DFT results

Calculations on BiSn [Fm-3m] (+2% uniaxial strain along [110]) with RPBE yield a total energy per atom referenced to zero strain of 0.792 meV atom⁻¹ and a uniaxial tensile stress (negative in compression) of 0.420 GPa. Calculations on K₂ClBr [R-3m] with DFT-PBEsol yield an electron band mass of 0.40 m₀. With DFT-PBE, we obtain for an isolated sheet of SnGeS₂ (lattice fixed to that of SnGeSe₂) (remark: doubtful) a conduction band minimum below the vacuum level of 3.66 eV. With SevenNet-0 (machine-learned potential), we obtain for Pd₃Au₂NiSn₂ [Pmm2] a volume of 16.9 Å³ per atom. Calculations on antiperovskite Co₃AlC with DFT-PBEsol (remark: doubtful) yield a mean density of states in a window of roughly ±0.2 eV centred on E_F of 0.508 states/eV per atom. Calculations on ScBN2 [P3m1] with DFT (LDA) yield an electron band mass of 0.99 m₀. Calculations on CdZnSeTe [Pmm2] ((001) plane strained biaxially by +2%, remaining dimensions unchanged) with DFT (LDA) yield a mean nearest-neighbor separation of 2.562 angstrom, a shortest Se–neighbor distance in the first coordination shell of 2.499 angstrom and a longest Se–X distance (X = first-shell neighbor) of 2.639 angstrom. Calculations on Ge₂SiN₄ [Pm] (+2% uniaxial strain parallel to [010]) with DFT (LDA) yield a volume of 11.6 Å³ per atom.